DFT results

| crystal | case | method | remark | Δμ⊥ per cell (initial surface → TS, outward positive) [e Å] | Hirshfeld (stockholder) charge of the reacting fluorine atom in the activated complex [e] | Hirshfeld (stockholder) charge of the reacting hydrogen atom in the activated complex [e] |
|---|---|---|---|---|---|---|
| H/Si(100)-(2×1) with H-Si-Si-H dimers | etch step (*Si)2(*SiH)SiF + HF(g) → (*Si)2SiF2 + *SiH2 (HF breaking the Si-Si dimer bond; doped with As; As in place of a subsurface Si, two bonds from the site), 1.18 nm² surface cell | r2SCAN+rVV10 | a state is metallic, and so sensitive to the k-mesh | 0.09 | -0.09 | 0.10 |